Calculated properties

HSE06 + spin-orbit coupling predicts that holes in BeHg4Se5 (space group I-4) has a thermoelectric power at 600 K and a carrier density of 1e+18 cm⁻³ of 541 μV K⁻¹, a thermoelectric power at 600 K and a carrier density of 1e+19 cm⁻³ of 390 μV K⁻¹, a thermoelectric power at 600 K and a carrier density of 1e+20 cm⁻³ of 206 μV K⁻¹ and a thermoelectric power at 600 K and a carrier density of 1e+21 cm⁻³ of 83 μV K⁻¹. HSE06 + spin-orbit coupling gives electron transport in ordered CuGa0.5Al0.5O2 (space group P-3m1) a thermoelectric power at 600 K and a carrier density of 1e+18 cm⁻³ of -509 μV K⁻¹, a thermoelectric power at 600 K and a carrier density of 1e+19 cm⁻³ of -313 μV K⁻¹ and a thermoelectric power at 600 K and a carrier density of 1e+20 cm⁻³ of -135 μV K⁻¹. r2SCAN + spin-orbit coupling gives electron transport in Hf3GeO8 (space group I-42m) a thermoelectric power at 600 K and a carrier density of 1e+18 cm⁻³ of -774 μV K⁻¹, a thermoelectric power at 600 K and a carrier density of 1e+19 cm⁻³ of -576 μV K⁻¹, a thermoelectric power at 600 K and a carrier density of 1e+20 cm⁻³ of -379 μV K⁻¹ and a thermoelectric power at 600 K and a carrier density of 1e+21 cm⁻³ of -192 μV K⁻¹. r2SCAN + spin-orbit coupling predicts that electrons in AgAsS2 (space group R-3) has a thermoelectric power at 600 K and a carrier density of 1e+18 cm⁻³ of -712 μV K⁻¹, a thermoelectric power at 600 K and a carrier density of 1e+19 cm⁻³ of -514 μV K⁻¹, a thermoelectric power at 600 K and a carrier density of 1e+20 cm⁻³ of -314 μV K⁻¹ and a thermoelectric power at 600 K and a carrier density of 1e+21 cm⁻³ of -102 μV K⁻¹.